| compound | space group | method | net spin moment [Bohr magnetons per atom] |
|---|---|---|---|
| SnLa2O5 | No. 62 | r2SCANh | 0.00 |
| Al3Pt4La2 | No. 64 | DFT (r2SCAN) | 0.00 |
| Zr3TiO8 | Fmm2 | hybrid DFT (HSE06) | 0.00 |
| KSbS2 | No. 15 | HSE06+D3 | 0.00 |
| Pd5SrGe2 | No. 71 | DFT (r2SCAN) | 0.00 |
| InBi (indium monobismuthide) | No. 186 | HSE06+D3 | 0.00 |
| κ-Mo4Zr9O3 | - | hybrid DFT (HSE06) | 0.00 |
| Sn2Pd4Ba | No. 140 | DFT (r2SCAN) | 0.00 |
| GaLa4Si3 | No. 25 | DFT (r2SCAN) | 0.00 |
| Ni4Zr3Ge4 | No. 71 | DFT (r2SCAN) | 0.00 |
| Bi3Lu3Sr2Ba4O18 | No. 8 | DFT (r2SCAN) | 0.00 |
| HfZr2Si2 | P4/mbm | DFT (r2SCAN) | 0.00 |
| CuGeAsTe | No. 29 | r2SCAN+rVV10 | 0.00 |
| Lu6MoSb2 | P-62m | DFT (r2SCAN) | 0.00 |
| Nb4TlO5F | No. 123 | DFT (r2SCAN) | 0.00 |
| Nb6GeC3 | No. 11 | DFT (r2SCAN) | 0.00 |
| Ti6CrRh5 | Cmmm | DFT (r2SCAN) | 0.00 |
| Al2BeS4 | No. 82 | DFT (r2SCAN) | 0.00 |
| RhZnLa3S7 | No. 173 | DFT (r2SCAN) | 0.00 |
| AlAc3Se6 | No. 36 | r2SCAN+rVV10 | 0.00 |
| Rb2Ta15O32 | R-3 | DFT (r2SCAN) | 0.02 |
| wolframite indium orthotantalate | - | r2SCAN+rVV10 | 0.00 |
| Co6Fe5Mn | No. 71 | DFT (r2SCAN) | 2.39 |
| Gd3Si2O8Br | No. 46 | DFT (r2SCAN) | 0.00 |